Calculated properties

r²SCAN predicts that Rb₂₄La₇WSb₁₆O₄₈ (#8) has a density of 4.83 g/cm^3, a formation energy ΔE_cp relative to the most competing phases of 45 meV per atom and an atomisation energy per atom of 4.47 eV/atom.
r²SCAN gives the (202̄1) surface plane of Hf₂PdAl₃ (#194) a surface energy of 1.9 J m⁻².
r²SCAN+rVV10 gives the (101̄2) surface plane of SrAgBi (#194) a surface energy of 0.7 J m⁻².
RPBE gives 211 MAX phase Zr₂AlC (compare: mixture) a volume calculated with the RPBE functional of 17.72 A^3/atom and a RPBE formation energy of -0.659 eV/atom.
r²SCAN gives the neutral point defect v_B in low-pressure magnesium boron nitride a change in net spin moment caused by a single vacancy of 1 Bohr magnetons.
an optimally tuned hybrid (PBE-based) predicts that CuTeSeCl (#14) has a tuned short-range Fock exchange fraction α of 26.7 % and a quadratic spread of the Wannier function used to tune the functional of 0.54 Å².
r²SCAN+rVV10 predicts that the (401̄) surface plane of Zr₂CuGa₃ (#8) has a surface energy of 2.0 J m⁻².
r²SCAN predicts that the (110) surface plane of MgIn₁₆Ge₇Te₃₂ (#82) has a surface energy of 0.3 J m⁻².
r²SCAN+rVV10 predicts that Cu₁₆Hg₇ReSi₈Te₂₄S₈ (#8) has an enthalpy of formation of -0.1 eV/atom.
HSE06 predicts that wolframite-type indium vanadate (#13) has a total magnetic moment per atom of 0.0 μB/atom.
an optimally tuned hybrid with spin-orbit coupling predicts that Mg2HgCdSe4 (I-42m) has a computed band gap of 2.5 eV.
r²SCAN predicts that SmIrIn (#189) has a cell volume per atom of 22 A^3/atom.
r²SCANh gives Sn₁₆SeS₃₁ (#160) a cell volume per atom of 24 A^3/atom.
r²SCAN0 gives Sr₇CrZr₈(BO₃)₁₆ (#2) (remark: the magnetic order is undecided) a maximum on-site magnetic moment of 3.39 Bohr magnetons and a saturation magnetization of 0.05 T.
r²SCAN gives the (111) surface plane of TiFe (#221) (spin-unpolarized) a surface energy of 3.2 J m⁻².
HSE06 predicts that boron subphosphide (#166) has a cell volume per atom of 9 A^3/atom.
r²SCAN predicts that the (011̄1) surface plane of TiTaN (#156) (remark: on the TaN side of (01−11), next to Ta) has a r2SCAN H₂O* dissociation barrier of 0.17 eV and an E_TS for H₂O dissociation in r2SCAN of -0.636 eV.
HSE06 predicts that Ba4Ti3O10 (Cmce) has a computed band gap of 4.2 eV.
the study of doping limits (r²SCAN, against HSE06's band edges) gives Y₃NTe₃ (#14) an upper limit of the Fermi level under n-type doping, measured down from the CBM of -0.41 eV.
r²SCAN+U gives iseite (Mn₂Mo₃O₈) a formation energy of a surface O vacancy of 3.70 eV.
RPBE gives W2Si (Fddd) a RPBE-calculated adsorption energy E_ads for CO of -1.948 eV.
r²SCAN+rVV10 gives Sc3ZrO (P4/mmm) a total magnetic moment per atom of 0.0 μB/atom.
r²SCAN predicts that Sc₁₀C₃Bi₄ (#139) has a computed band gap of 0.0 eV.
r²SCAN, with faces that a learned potential relaxed and DFT didn't predicts that orthorhombic barium disilicide has a nanoparticle formation energy ΔE_f at a size of 5 nm, using slab models relaxed only with a machine-learned interatomic potential of -0.309 eV/atom.